Simulation summary

Zn at the (10-11)[1-210] symmetric tilt grain boundary in hcp Ru, taking the place of ruthenium atoms, 1.52 solute atoms per square nanometre; DFT-r2SCAN; shortest zinc-ruthenium distance: 2.56 Å; net Bader charge of the Zn solute atom: 0.27 e; expansion normal to the boundary relative to the clean boundary: -0.01 Å